formula  system  theory  d(C_ads–Ru_surf), shortest [angstrom]  d(C–H) in the adsorbate [angstrom]
CH₃ on Cl/Ru(0001) at an Cl precoverage of 5.9 atoms/nm²  A = 1.02 nm²  rev-vdW-DF2  2.14  1.10